{"formula": "tetragonal LuNi2Si2", "sg": "I4/mmm", "case": "+2% uniaxial strain along [100]", "xc": "r2SCAN+rVV10", "mean density of states in a window of roughly ±0.2 eV centred on E_F [states/eV per atom]": 0.556, "E_strained − E_unstrained [meV per atom]": 3.515, "σ (uniaxial, tension positive) [GPa]": 4.012}